Simulation summary

crystal  symmetry  theory  remark  ZrTa$_2$C–ZrTa$_2$B mixing energy (Cmmm endmembers as reference) [meV/atom]
Zr$_3$Ta$_6$BC$_2$  C2/m  AM05  doubtful: it includes the strain energy of another functional's geometry  -5.877